Simulation summary

When the (11-20) surface of LiGaS2 (space group R3m) (9.0 Å film) is calculated with r2SCAN, the electron affinity is 3.99 eV.